First-principles data

With r²SCAN with HSE06's shift, we obtain for Ge0.3Si0.29As0.1Te0.31 glass (remark: a learned potential made the glass) a refractive index at 1550 nm of 4.250.
Calculations on Al0.54K0.25Si0.16Sr0.05O1.305 glass with r²SCAN+rVV10 (remark: a learned potential made the glass; this method failed its lab check; its conductivities tend to be low) yield a Allen-Feldman thermal conductivity (100 K) of 0.396 W/(m K), a Allen-Feldman thermal conductivity (150 K) of 0.540 W/(m K), a Allen-Feldman thermal conductivity (200 K) of 0.638 W/(m K), a Allen-Feldman thermal conductivity (250 K) of 0.707 W/(m K), a Allen-Feldman thermal conductivity (400 K) of 0.824 W/(m K) and a Allen-Feldman thermal conductivity (500 K) of 0.862 W/(m K).